We ran DD-r2SCANH with spin-orbit coupling on Ba3V2S8 (space group R-3m) and found that its computed band gap is 2.43 eV.
We ran r²SCAN on a (201) slab of La2Al4O9 (space group Pbam) (remark: the crystal distorts in a learned potential) and found that its semilocal electron affinity is 1.92 eV and its semilocal ionisation energy is 6.28 eV.
When CoPt15Se16 (space group Fmmm) is calculated with r²SCAN, the formation energy is -0.36 eV per atom.
We ran r²SCAN on CuZnSb (space group F-43m) and found that its density is 7.51 g/cm³, its cohesive energy is 2.67 eV/atom and its states at Fermi level is 0.254 per eV per atom.